[r2SCAN+rVV10] Br8 Hg2 Ru1 (No. 2): maximum spin moment within an atomic sphere = 1.29 μB
[r2SCAN+U] Ba2 Fe1 O5 Sc1 (No. 36): maximum spin moment within an atomic sphere = 3.66 μB, energy difference E_non-AM − EAM between the most stable non-altermagnetic and altermagnetic orders = -89 meV per magnetic atom